Computed values

La on Al's site near the interface of amorphous Al2O3 on amorphous InGa3Zn2O8, 0.4 Å into the amorphous InGa3Zn2O8 from interface 1, at a site bonded to 5 O | DFT-r2SCAN (remark: one site in one model; shallow levels aren't counted; includes a wider rearrangement of the stack) | stable charge state at the VBM of amorphous InGa3Zn2O8 2 e | stable defect charge for the Fermi level at the bottom of the conduction band of amorphous InGa3Zn2O8 0.00 e